DFT (PBEsol) run on Mg3Zr9C2N10 (P-3m1) finished: net magnetization = 0.0 Bohr magnetons per atom
r2SCAN meta-GGA run on Li1 O1 Sc3 (Pm-3m, No. 221) finished: net magnetization = 0.2 Bohr magnetons per atom
r2SCAN+rVV10 run on ordered MoTe1.5Se0.5 (P63/mmc, No. 194) finished: net magnetization = 0.0 Bohr magnetons per atom
r2SCAN+rVV10 run on Li1 Po4 Te3 (P3121, No. 152) finished: net magnetization = 0.0 Bohr magnetons per atom
r2SCAN+rVV10 run on arsenopyrite-type OsAsS finished: net magnetization = 0.0 Bohr magnetons per atom
HSE06 hybrid DFT run on Hg1 Re4 Se8 W2 (P-1, No. 2) finished: net magnetization = 0.0 Bohr magnetons per atom
HSE06 hybrid DFT run on Zr3N4 (Pnma) finished: net magnetization = 0.0 Bohr magnetons per atom
r2SCAN+rVV10 run on Dy1 Sb2 Sc1 (R-3m, No. 166) (remark: 4f moments left out) finished: net magnetization = 0.0 Bohr magnetons per atom